compound, symmetry, method, phonon-limited resistivity at 300 K [μΩ cm]
LuCuSn, "P63mc, no. 186", GGA-PBEsol, 16.6